Formula	Symmetry	System	Functional	Density of states within about 0.4 eV of the Fermi level [states/eV per atom]	Spin polarisation near the Fermi level [%]	Largest spin moment on one atom [μB]
TiVO4	Pmc21	+2% biaxial strain in the (001) plane	r²SCAN	0.127	98.18	1.074